DFT results

With r²SCAN, we obtain for AgMgO$_2$ [Cmmm] an enthalpy of formation of -1.5 eV atom⁻¹. Calculations on Cu$_4$Pd$_5$W(110) surface [P4/mmm] (3.9 Å film) with PBEsol yield an electronic density of states near the Fermi level (within about 0.2 eV) of 0.802 states/eV per atom. With AM05, we obtain for the neutral H interstitial in PdV$_2$ [Fd$\bar{3}$m] (24-atom cell) an electronic density of states near the Fermi level (within about 0.4 eV) of 0.936 states/eV per atom. Calculations on a neutral Mg-on-Sn antisite in SnAu$_4$Mg$_2$ [C2/m] (42-atom cell, from the pure elements) with SOGGA (remark: doubtful: it includes the strain energy of another functional's geometry) yield an energy of formation of -0.7 eV. Calculations on SnPb$_3$S$_3$Se(11$\bar{2}$0) surface [R3m] (8.4 Å film) with r²SCAN yield an ionization potential of 4.5 eV. With HSEsol, we obtain for a neutral vacant O site (site 2 of 3) in Fe$_2$Cs$_4$O$_5$ [C2/c] (44-atom cell) (remark: not the ground state) a computed widest gap in the density of states around E$_F$ of 1.675 eV, a computed gap between the highest occupied and lowest unoccupied levels of 1.675 eV, a total magnetic moment per cell of 38 μB and a maximum local spin moment of 3.851 μB. With r²SCAN, we obtain for a neutral vacant Si site in Mo$_2$Si [I4/mcm] (24-atom cell) a mean radial displacement of the defect's first coordination shell (positive outward) of -0.082 Å and a max. displacement of host atoms of 0.101 Å. Calculations on Zr$_5$NO$_2$(100) surface [C2/c] (10.1 Å film) with r2SCAN+rVV10 yield a computed band-gap energy of 0.0 eV. With r²SCAN, we obtain for a neutral Nb-on-Ti antisite in TiNbCSn [P-3m1] (32-atom cell) an electronic density of states near the Fermi level (within about 0.4 eV) of 0.506 states/eV per atom. Calculations on AgAu$_2$(001) surface [I4/mmm] (6.1 Å film) with BEEF-vdW (remark: doubtful) yield a work function φ of 5.2 eV. Calculations on PtGeTe(010) surface [Pca2$_1$] (6.3 Å film) with HISS yield a computed band-gap energy of 1.0 eV. With r²SCAN, we obtain for a Sn-on-Al substitution (15-fold site) in Al$_2$CrNb$_3$C$_2$ [P3m1] (1 in 8) a length of lattice vector a of 3.067 Å, a lattice parameter c of 13.60 Å, a mean dopant–neighbour distance over the 15 closest atoms of 3.049 Å and a relative change in mean atomic volume of 1.147 %. Calculations on CuNi$_3$Y$_2$(10$\bar{1}$0) surface [P6$_3$/mmc] (4.4 Å film) with HSE06 (remark: doubtful: it includes the strain energy of another functional's geometry) yield a surface energy γ of 1.2 J m⁻². With EAM (force field), we obtain for NiAgCu5 [I4mm] a G$_{VRH}$ of 34.20 GPa, a VRH Young's modulus of 93.37 GPa, an elastic stiffness constant C$_{11}$ of 161.0 GPa, an elastic stiffness constant C$_{12}$ of 62.66 GPa, an elastic stiffness constant C$_{13}$ of 111.1 GPa and an elastic stiffness constant C$_{33}$ of 175.0 GPa. With PBEsol, we obtain for a Ga-on-Ge substitution (3-fold site) in Pt$_2$La$_2$Ge$_3$ [P2$_1$/m] (1 in 12) an electronic density of states near the Fermi level (within about 0.4 eV) of 0.436 states/eV per atom. Calculations on Y$_2$Fe$_2$CSn$_2$ [C2/m] with PBEsol (remark: without LO-TO splitting) yield an ω$_{max}$(Γ) of 919 cm-1. With PBEsol, we obtain for Pt$_4$Ta$_4$Si$_3$Ge [Pm] an enthalpy of formation of -0.7 eV atom⁻¹. With WC, we obtain for AlZnCa$_6$(100) surface [I4/mmm] (7.9 Å film) (remark: doubtful: it includes the strain energy of another functional's geometry) a surface energy γ of 0.8 J m⁻². Calculations on a neutral O interstitial in Co5Se8 [I-4m2] (26-atom cell) with r2SCAN-L yield an electronic density of states near the Fermi level (within about 0.4 eV) of 0.661 states/eV per atom. With r²SCAN, we obtain for AuBa$_2$Se(001) surface [Cmcm] (11.8 Å film) a surface energy γ of 0.6 J m⁻². Calculations on the (100) surface of Ti4N3 [I4/mmm] (6.3 Å film) with HSE06 (remark: doubtful: it includes the strain energy of another functional's geometry) yield a surface energy γ of 1.6 J m⁻². Calculations on CrMnAl2 [P4mm] with PET-OMat-S (machine-learned potential) yield a lowest zone-centre optic mode frequency (negative when imaginary) of 229.7 cm-1. Calculations on a neutral vacant Ga site (next to 6 Ga, 4 Pt and 4 Ru) in Ga$_3$PtRu$_2$ [P4/mmm] (24-atom cell) with HSE06 yield an electronic density of states near the Fermi level (within about 0.4 eV) of 0.438 states/eV per atom. Calculations on a Ga-on-Ta substitution (site 2 of 2) in 4Hb-TaSe$_2$ (1 in 12) with PBEsol (remark: doubtful: it includes the strain energy of another functional's geometry) yield an energy of substitution of 3.2 eV. With rMS-RPBEl, we obtain for a Pt-on-Ir substitution in Ga$_2$ZnIr$_3$Mg$_3$ [P$\bar{6}$2m] (1 in 9) (remark: doubtful: it includes the strain energy of another functional's geometry) an energy of substitution of -0.7 eV. Calculations on NbIrIn [P-62m] with PET-OMat-S (machine-learned potential) yield a G$_{VRH}$ of 68.14 GPa, a VRH Young's modulus of 181.7 GPa, an elastic stiffness constant C$_{11}$ of 286.2 GPa, an elastic stiffness constant C$_{12}$ of 173.2 GPa, an elastic stiffness constant C$_{13}$ of 106.7 GPa and an elastic stiffness constant C$_{33}$ of 292.2 GPa. With r²SCAN, we obtain for LuCu2O4 [I41/a] an electronic density of states near the Fermi level (within about 0.4 eV) of 0.242 states/eV per atom, a spin polarization near E$_F$ of 90.59 % and a maximum local spin moment of 0.343 μB. Calculations on NbVO$_4$ [C2/c] with PBE0 (remark: doubtful) yield a computed widest gap in the density of states around E$_F$ of 2.547 eV. With mBEEF, we obtain for Ga$_3$BNAs$_3$(010) surface [Cm] (9.1 Å film) an ionization potential of 5.3 eV. Calculations on the (010) surface of Ga4BNP4 [Cm] (3.6 Å film) with MACE-MPA-0 (machine-learned potential) yield a surface energy γ of 0.5 J m⁻². Calculations on V substituting for Mo in Mo3Zn [Pm-3n] (1 in 24) with PET-OMat-S (machine-learned potential) yield an energy of substitution of -0.1 eV. With r²SCAN, we obtain for TmNaS$_2$O$_8$(010) surface [P2$_1$/m] (6.9 Å film) a magnetization M of 0.2 μB/atom.